Simulation summary

Crystal & Symmetry & Case & Theory & Remark & Result \\
\hline
reactant complex of the gas-phase ligand exchange Rh(EtCp)(chd) + Al(CH3)3 → Rh(CH3)(chd) + Al(EtCp)(CH3)2 & - & singlet; chd: 1,3-cyclohexadiene & ωB97X-D3(BJ) & - & ΔS with respect to the free reactants at 298 K and 1 bar -193.8 J/(mol K); sum of Hirshfeld charges on the atoms of the first reactant 0.23 e \\
In$_{2}$O$_{3}$ in the amorphous state & - & In atom (bonded to 5 O; 3.94 Å from the defect) at interstitial H (charge +1; as a hydroxyl; nearest metals In at 2.6 Å, In at 2.7 Å, In at 2.8 Å, In at 2.9 Å and In at 2.9 Å) & LAK on r2SCAN geometries & such values missed their lab check, which had only other elements; a learned potential made the glass & quadrupole coupling constant C_Q of ¹¹⁵In 151 MHz \\
SiC & F-43m & interstitial Na at the C core of the 90° Shockley partial, Burgers vector 1/6⟨112⟩, line along ⟨110⟩, glide plane (111), core structure: glide set, with the double-period reconstruction, one defect per 12.3 Å of line & dielectric-dependent r2SCAN hybrid on r2SCAN geometries & the same calculation in r2SCAN missed its lab check in Si & dislocation binding energy of the defect with charge +1, positive if attractive 3.36 eV \\
F/a-HfO$_{2}$ at 6.7 F atoms nm⁻² & - & F atom (bonded to B, and to Hf of the surface; one of 2 alike) of intact adsorbed BF3, coverage 0.84 per nm² & HSE06 ΔSCF on r2SCAN+rVV10 geometries & its lab check passed, but had no case like this; one small patch, and a learned potential made the glass; the surface is metastable, as it has a lower form & E$_{B}$(F 1s) (adsorbate-free surface E$_{vac}$ = 0, calibrated to one experimental line) 691.89 eV \\